InAgTe2 [No. 113], (100) facet, 7.3 Å slab by DFT-r2SCAN (remark: doubtful: it includes the strain energy of another functional's geometry) => specific surface energy 0.04 J/m2
Ga3PAsSb [No. 156], (11-20) facet, 4.1 Å slab by DFT-r2SCAN => calculated energy gap 1.74 eV
BiSbSeTe2, Si substituting for Sb in a sheet, 1 in 4 by DFT-PBEsol => unit-cell edge length a 4.174 Å, cell length b 7.251 Å, thickness between the outermost atoms 7.175 Å, average distance from the dopant site to its 6 nearest neighbors 2.733 Å, ΔA_atom/A_atom -1.164 %
Rb2WO4 [No. 2], neutral oxygen-site vacancy (site 1 of 3), 28-site supercell by DFT-PBEsol => average outward breathing displacement of the defect's nearest neighbours 0.283 Å, maximum atomic displacement in the host lattice 0.347 Å
TaV2 [I41/amd], under -1.5% of biaxial strain in the (001) plane by DFT-PBE (remark: doubtful: the average over energy may be far from the value at the Fermi level itself, and can even change the other way) => density of electronic states g(E) within roughly 0.4 eV on either side of the Fermi level 0.977 states/eV per atom
Ru2NiAl3 [No. 65], gold substitutional on ruthenium, 12.5% Au doping, +0.75% biaxial strain in the (001) plane by DFT (LDA) => density of electronic states g(E) within roughly 0.4 eV on either side of the Fermi level 0.255 states/eV per atom
Ba3GaN3 [P63/m], (0001) surface, 14.2 Å film by vdW-DF-C09 (remark: doubtful: it includes the strain energy of another functional's geometry) => specific surface energy 0.68 J/m2
TiSi2O6 [C2] by DFT-PBEsol => static dielectric constant 5.6
In2GaP3 [No. 156], germanium substitutional on indium (site 2 of 2), site fraction 1/8 by PBE+D3 => calculated width of the largest electronic gap close to E_F 0.379 eV, calculated energy gap between occupied and unoccupied states 0.000 eV
MgAl4 [P-1] by DFT-PBEsol => unit-cell edge length a 2.898 Å, cell length b 5.023 Å, unit-cell parameter c 6.486 Å
Cd2HgZn2S5 [No. 160], bismuth substitutional on sulfur (next to 4 Zn), 20% Bi doping by DFT-PBE => unit-cell edge length a 4.113 Å, unit-cell parameter c 53.34 Å, average distance from the dopant site to its 4 nearest neighbors 2.781 Å, volume change per atom 9.344 %
Ni5Al3 [No. 65], copper substitutional on nickel (next to 6 Al and 7 Ni), biaxial ε_∥ = -2% on (001) ≡ {110}_tet, 5% Cu by DFT-PBEsol => density of electronic states g(E) within roughly 0.4 eV on either side of the Fermi level 0.469 states/eV per atom
LaCuOS [No. 129], arsenic substitutional on sulfur, site fraction 1/8 by DFT-PBEsol => energy of substitution 1.62 eV
Li4SO [No. 123] by PBE+D3(BJ) (remark: doubtful: the cell and its end members may not have kept one structure) => excess enthalpy over a mechanical mixture of Fm-3m Li2O and Fm-3m Li2S 120.4 meV atom⁻¹
SiGe5N8 [No. 6], neutral germanium-site vacancy (site 4 of 5), 42-site supercell by DFT-HSE06 => calculated energy gap between occupied and unoccupied states 1.560 eV, total magnetization of the cell 4 Bohr magnetons, maximum local spin moment 0.629 Bohr magnetons
Ge2STe [No. 8] by TPSS => calculated width of the largest electronic gap close to E_F 0.380 eV, calculated energy gap between occupied and unoccupied states 0.380 eV
SnHfO3 [No. 148] by DFT (LDA) => CBM effective mass 0.97 m0
chalcopyrite LiGaSe2, (110) facet, 8.3 Å slab by DFT-PBEsol => electron affinity (EA) 3.72 eV
MgCdTe2 [R3m], neutral Mg-on-Cd antisite, 28-atom cell, from the pure elements by DFT (LDA) (remark: doubtful: it includes the strain energy of another functional's geometry) => formation enthalpy -0.89 eV
GeSb2Te4 [No. 160] by PET-OMat-S (machine-learned potential) (remark: doubtful: it includes the strain energy of another functional's geometry) => E_f -0.11 eV/atom; vs experimental value: GeSb2Te4 (layered tetradymite-like, R-3m): formation enthalpy = -79.14 kJ/mol (298 K, silver-saturated, extrapolated from 455-505 K, EMF of galvanic cells)
Ta6AlSiC4 [No. 187], neutral tantalum-site vacancy (site 3 of 3), 48-site supercell by DFT-PBEsol => density of electronic states g(E) within roughly 0.4 eV on either side of the Fermi level 0.317 states/eV per atom
SnSi5 [P3m1], In substituting for Sn, 1 in 4 by r²SCAN+rVV10 (remark: doubtful: it includes the strain energy of another functional's geometry) => energy of substitution 0.27 eV
Ag3In [No. 164], (10-10) facet, 7.8 Å slab by DFT-PBEsol => density of electronic states g(E) within roughly 0.2 eV on either side of the Fermi level 0.329 states/eV per atom
Heusler TiAlRu2, iron substitutional on ruthenium, site fraction 1/16 by DFT-PBEsol => energy of substitution 0.59 eV